Calculated properties

compound & system & functional & Al-Cl internuclear distance for the bond formed in going from reactants to products [Å] & Al–Cl Mayer BO (bond made in the reaction) \\
\hline
the product complex of the gas-phase ligand exchange Mo((CH3)3CN)2Cl2 + Al(CH3)3 → Mo((CH3)3CN)2(CH3)Cl + Al(CH3)2Cl & singlet & ωB97X-D3(BJ) & 2.26 & 0.63 \\
prereaction complex for the ligand exchange Zr(CH$_{3}$)$_{2}$Cl$_{2}$(g) + Al(CH$_{3}$)$_{3}$(g) → Zr(CH$_{3}$)$_{3}$Cl(g) + Al(CH$_{3}$)$_{2}$Cl(g) & singlet & ωB97X-D3(BJ) & 4.40 & 0.00 \\